* SbH [C2/m]: r2SCAN+rVV10 E_form 0.1 eV per atom
* Pt₂SbS₄ [I4₁/a]: DFT (r2SCAN) E_form -0.4 eV per atom
* TbPt₂In [P6₃/mmc]: DFT (r2SCAN) E_form -1.1 eV per atom
* Tl₂GeOS₂ [P-1]: r2SCAN+rVV10 E_form -0.8 eV per atom